First-principles data

[r²SCAN+U] CsTl₂CeCl₆ (space group P2₁/c, No. 14): mean Bader basin volume (Cs) = 39.9 Å³, mean Bader basin volume (Tl) = 34.1 Å³, mean Bader basin volume (Ce) = 20.1 Å³, mean Bader basin volume (Cl) = 36.0 Å³
[DFT (r2SCAN)] Mg₂Ni₃Ga₂ (space group R3̄m, No. 166): mean Bader basin volume (Mg) = 5.4 Å³, mean Bader basin volume (Ni) = 18.0 Å³, mean Bader basin volume (Ga) = 16.8 Å³
[DFT (r2SCAN)] Hf2Co2Si (space group Cmmm): mean Bader basin volume (Hf) = 14.1 Å³, mean Bader basin volume (Co) = 15.1 Å³, mean Bader basin volume (Si) = 19.6 Å³
[DFT (r2SCAN)] Sr14Al8Ge3 (space group R-3): mean Bader basin volume (Sr) = 24.1 Å³, mean Bader basin volume (Al) = 41.8 Å³, mean Bader basin volume (Ge) = 52.6 Å³
[r²SCAN+rVV10] Ca2SnBi4 (space group I4/mmm): mean Bader basin volume (Ca) = 15.5 Å³, mean Bader basin volume (Sn) = 29.9 Å³, mean Bader basin volume (Bi) = 40.2 Å³
[DFT (r2SCAN)] La₂Ni₅Zn₅ (space group Pmmm, No. 47): mean Bader basin volume (La) = 21.1 Å³, mean Bader basin volume (Ni) = 14.4 Å³, mean Bader basin volume (Zn) = 14.9 Å³
[r²SCAN+rVV10] C3H2AgN3O3 (space group P21/c): mean Bader basin volume (Ag) = 18.7 Å³, mean Bader basin volume (C) = 7.1 Å³, mean Bader basin volume (O) = 14.3 Å³, mean Bader basin volume (N) = 12.4 Å³, mean Bader basin volume (H) = 2.3 Å³
[DFT (r2SCAN)] Ta₅CuS (space group F4̄3m, No. 216): mean Bader basin volume (Ta) = 16.8 Å³, mean Bader basin volume (Cu) = 16.5 Å³, mean Bader basin volume (S) = 17.6 Å³